Rh3V2O10 (P-421m), double counting: following, bands: pbesol, kelvin: 600 by PBEsol+DMFT at 600 K (remark: with its metals' d counts shifted unequally) -> quasi-particle weight from dynamical mean-field theory 0.72